Calculated properties

When SiGe [P3m1] (-2% uniaxial strain along [0001]) is calculated with DFT-r2SCAN, the total energy per atom referenced to zero strain is 4.742 meV atom⁻¹ and the longitudinal stress in uniaxial tension (+) or compression (−) is -3.558 GPa.

We ran MACE-MPA-0 (machine-learned potential) on Sn3Sr2BaO9 [#123] (-3% biaxial strain parallel to (001)) and found that its total energy per atom referenced to zero strain is 26.51 meV atom⁻¹ and its mean in-plane normal stress in the tension-positive convention is -10.78 GPa.

We ran DFT-PBEsol on EuBi3 [P4/mmm] (+1.5% biaxial strain in the (001) plane) (remark: doubtful: the k-mesh, or the interpolation on it, may be too coarse) and found that its total energy per atom referenced to zero strain is 1.604 meV atom⁻¹ and its mean in-plane normal stress in the tension-positive convention is 0.491 GPa.

When SnSSe [#10] (ε = +3% along [001], all other strain components zero) is calculated with MACE-MPA-0+D3(BJ) (machine-learned potential), the total energy per atom referenced to zero strain is 7.219 meV atom⁻¹ and the longitudinal stress in uniaxial tension (+) or compression (−) is 3.098 GPa.